Simulation summary

We ran LAK on FePtNi2 (Pmm2) (remark: doubtful: it includes the strain energy of another functional's geometry) and found that its heat of formation is -0.2 eV per atom. When a sheet of Mn2SeTe is calculated with MACE-MPA-0 (machine-learned potential) (remark: not the ground state), the heat of formation is -0.2 eV per atom. We ran r2SCAN on K₂OsMoO₆ (potassium osmium molybdenum oxide) (P4/mmm) and found that its heat of formation is -1.8 eV per atom. When Zr₃PtSi₄ (zirconium platinum silicide) (Pm) is calculated with PBE, the heat of formation is -0.7 eV per atom. We ran r²SCAN+rVV10 on AlBSb₂ (C2/m) (remark: doubtful: it includes the strain energy of another functional's geometry) and found that its heat of formation is 0.3 eV per atom. We ran RPBE on NiGe (nickel germanide) (P2₁3) (remark: doubtful: it includes the strain energy of another functional's geometry) and found that its heat of formation is -0.1 eV per atom. When TiNbSi4 (Amm2) is calculated with revPBE (remark: doubtful: it includes the strain energy of another functional's geometry), the heat of formation is -0.4 eV per atom. We ran PBE on NaAu₃S₂ (sodium gold sulfide) (C2/m) and found that its heat of formation is -0.2 eV per atom. When Mg₂TiSiO₆ (R3̄) (R3̄ configuration, 0% heteroatomic pairs) is calculated with LDA (remark: doubtful: it includes the strain energy of another functional's geometry), the heat of formation is -3.2 eV per atom. We ran PBE+D3(BJ) on BiPSeTe₂ (R3m) and found that its heat of formation is -0.1 eV per atom. When KSnAs (potassium tin arsenide) (P6₃mc) is calculated with TPSS (remark: doubtful: it includes the strain energy of another functional's geometry), the heat of formation is -0.4 eV per atom. We ran PBEsol on K₁₀N₃I (P6̄m2) and found that its heat of formation is 0.2 eV per atom.